First-principles data

Compound & Symmetry & System & Method & Result \\
\hline
ilmenite-type ZnGeO₃ & R-3 & +0.75% shear, axes [0001] and [1-100] & DFT-HSE06 & conduction-band effective mass 0.27 m0 \\
IrPd₅Si₃ & I-4m2 & - & DFT (LDA) & mean density of states in a window of roughly ±0.2 eV centred on EF 0.315 states/eV per atom \\